Simulation summary

RhRu (space group Pm-3m) was studied in r2SCAN+SOC, where its total magnetic moment per atom equals 1.18 Bohr magnetons per atom. Within PBE0, Al4GeLi4Si3 (space group P-43m) is found to have a calculated band gap of 0.92 eV. AgGa3As2Se2 (space group P-4m2) was studied in DFT-PBEsol, where its V/N equals 23.6 Å^3/atom. Within DFT-HSE06, Ge2NiSr (space group R-3m) is found to have a density of electronic states g(E) within roughly 0.2 eV on either side of the Fermi level of 0.254 states/eV per atom and a Fermi velocity averaged over the Fermi surface of 8.398 10⁵ m/s. Within DFT-r2SCAN, BeS2TeZn2 (space group Imm2) is found to have a calculated density of 4.472 g/cc, a mean nearest-neighbor separation of 2.313 Å, a cell parameter a of 3.852 Å, a b-axis lattice constant of 3.890 Å, a lattice constant c of 16.43 Å and a mean bond length between the Be site and its 4 nearest neighbours of 2.315 Å. KHg2InSe4 (space group I222) was studied in DFT-r2SCAN, where its frequency of the lowest Γ-point optical mode (negative values denote imaginary frequencies) equals 35.84 cm-1, its mean high-frequency relative permittivity equals 5.795 and its long-wavelength refractive index n∞ averaged over polarisation directions equals 2.407. F3Li3MoO3 (space group R3) was studied in DFT-HSE06, where its V/N equals 10.3 Å^3/atom. InKO2 (space group R3m) was studied in DFT-PBEsol, where its calculated smallest direct gap equals 2.338 eV. Within rVV10, Sr2TeI2 (space group P-3m1) (+1% biaxial strain in the (0001) plane) is found to have an energy relative to the unstrained structure of 0.881 meV/atom and an average in-plane normal stress (+ tensile, − compressive) of 0.332 GPa. Within DFT-HSE06, BaLaNO (space group R3m) (+0.5% isotropic strain within the (10-10) plane) is found to have a frequency of the lowest Γ-point optical mode (negative values denote imaginary frequencies) of 55.45 cm-1. Within DFT-r2SCAN, GaHgInTe4 (space group I-4) is found to have a frequency of the lowest Γ-point optical mode (negative values denote imaginary frequencies) of 39.40 cm-1. Within DFT-PBEsol, Al2Ga3P3Sb2 (space group Imm2) is found to have a K0 of 70 GPa.